Simulation summary

hybrid DFT (HSE06) predicts that the strontium palladium oxide SrPdO$_3$ [No. 182] has a formation energy of -1.49 eV/atom. MACE-MPA-0 (machine-learned potential) predicts that Al$_2$B$_2$SbAs$_3$ [No. 8] has a formation energy of 0.06 eV/atom. DFT (PBEsol) gives the beryllium zinc selenide BeZn$_4$Se$_5$ [No. 160] a formation energy of -0.67 eV/atom. RPA@r2SCAN predicts that the nickel arsenide Ni$_2$As [No. 225] has a formation energy of -0.16 eV/atom.